Calculated properties

| Formula | Space group | System | Method | Heat of formation [eV atom⁻¹] | lab value |
|---|---|---|---|---|---|
| PdSeS | Cc | - | r2SCAN | -0.30 | - |
| BaSbO2Cl | Cmcm | - | r2SCAN | -2.33 | - |
| Ni2Ta2H3 | Cm | - | r2SCAN | -0.17 | - |
| CdZr4C3 | R-3m | - | r2SCAN | -0.85 | - |
| BaK4P2 | R3m | - | r²SCAN+rVV10 | -0.59 | - |
| MnSi | Pm-3m | no spin | r2SCAN | -0.11 | MnSi (P213): formation enthalpy = -60 kJ/mol |
| Cd3Zn2(PO4)2 | P21/c | - | r²SCAN+rVV10 | -1.80 | - |
| HgCuSI | Pna21 | - | r2SCAN | -0.29 | - |
| Zr3Te2 | I4/mmm | - | r²SCAN+rVV10 | -0.85 | - |
| antiperovskite Ni3MgC | - | - | r2SCAN | -0.11 | - |
| RhMgH | P4/mmm | - | r2SCAN | -0.46 | - |
| Cd3MgLiP3 | Cm | - | r2SCAN | -0.44 | - |
| Os3DyB2 | P6/mmm | - | r2SCAN | -0.39 | - |
| ScH | P4/nmm | - | vdW-DF3-opt2 | -0.50 | - |
| InZn4Ag4Pd | P4mm | - | r2SCAN | -0.13 | - |
| Fe2LuGe2 | I4/mmm | - | r2SCAN | -0.42 | - |
| TcSi | Pm-3m | - | r2SCAN | -0.42 | - |
| Na2TeO3 | P21/c | - | r2SCAN | -1.63 | formation enthalpy = -1003 kJ/mol |
| PtRhRe | Pnma | - | r2SCAN | -0.17 | - |
| NbIn3S2 | P-6m2 | - | rev-vdW-DF2 | -0.64 | - |
| NaGeTaO5 | C2/c | - | r²SCAN+rVV10 | -2.54 | - |
| Sc3SnN | Pm-3m | - | r2SCAN | -1.29 | - |
| OsSeS | Pmn21 | - | r2SCAN | -0.34 | - |
| Zn3CuMg2 | P63/mmc | - | r2SCAN | -0.18 | - |
| Fe2Li3O5 | Immm | - | r2SCAN | -1.86 | - |
| Pd3K2Te4 | R-3m | - | r²SCAN+rVV10 | -0.65 | - |
| Li7Tl | Fm-3m | - | r2SCAN | -0.12 | - |
| Ge3BO3N3 | P63/m | - | r2SCAN | -1.11 | - |
| LaB3C3 | Amm2 | - | r2SCAN | -0.23 | - |
| CrB-type YGe | Cmcm | - | r2SCAN | -0.98 | - |
| ZrBeN2 | P3m1 | - | r2SCAN | -1.37 | - |
| Sc2O2S | P63/mmc | - | r2SCAN | -3.34 | formation enthalpy = -1828 kJ/mol (hexagonal, 298 K) |